Calculated properties

rock-salt SrPo; r2SCAN meta-GGA; electronic contribution to the dielectric constant from r2SCAN: 6.10
Cd-In compound Cd11In (Amm2, No. 38), (1 0 0)-oriented surface; r2SCAN meta-GGA; surface energy: 0.27 J m-2